DFT results

Task: estimate the DFT-r2SCAN result for intermetallic Au2ZnBi in P21/m, No. 11.
Answer: NN Au–Zn separation 2.63 Å and NN Au–Bi separation 2.89 Å

Q: What does r2SCAN+rVV10 give for Cs2Se2O5 in Cm?
A: The B0 is 25 GPa.

Q: What does r2SCAN+rVV10 give for C14H13BrO4 in P-1, No. 2?
A: The number of electrons in occupied 4p states per Br atom is 5.0 and the VBM-referenced center of mass of the occupied Br 4p partial DOS is -2.42 eV.

Task: estimate the DFT-r2SCAN result for intermetallic Sc2IrAl in P4/mmm, No. 123.
Answer: L* (CIELAB colour) 78, a* 0.00, b* 2 and CIELAB chroma 2

Q: What does DFT-r2SCAN give for Cu6Se2S in C2/m?
A: The electronic density of states at the Fermi level N(EF) is 0.11 per eV per atom.

Task: estimate the r2SCAN+rVV10 result for the cesium erbium uranium sulfide Cs3Er3US8 in R-3m, No. 166.
Answer: NN Er–S separation 2.72 Å, NN U–S separation 2.72 Å and NN Cs–S separation 3.47 Å

Task: estimate the DFT-r2SCAN result for Mo2N in Pmmn.
Answer: mean Bader basin volume V_Bader of Mo 13.5 Å³ and mean Bader basin volume V_Bader of N 9.0 Å³

Task: estimate the DFT-r2SCAN result for intermetallic VNi2 in Cmcm, No. 63.
Answer: normalized volume derivative of the magnetic moment, (V/M)(dM/dV) 2.23 and modulus of hydrostatic compression 222 GPa

Q: What does DFT-r2SCAN give for intermetallic Ba2AgAu3Al4 in P-4m2, No. 115?
A: The B0 is 70 GPa.

Q: What does DFT-r2SCAN give for Ba2Be2O(BO3)2 in P-6c2?
A: The E_form is -2.99 eV atom⁻¹.

Task: estimate the DFT-r2SCAN result for intermetallic Ca4PdAu2 in R-3m, No. 166.
Answer: Fermi-level DOS including spin-orbit effects 0.62 per eV per atom

Q: What does DFT-r2SCAN give for intermetallic HfZrMoPd in P4mm, No. 99?
A: The hafnium electric field gradient (Vzz) is 7.90 ×10²¹ V/m², the (Vxx − Vyy)/Vzz at the Hf site is 0.00, the magnitude of e²qQ/h at the Hf site is 644 MHz, the highest Hf NQR frequency is 138 MHz, the zirconium electric field gradient (Vzz) is 2.58 ×10²¹ V/m² and the (Vxx − Vyy)/Vzz at the Zr site is 0.00.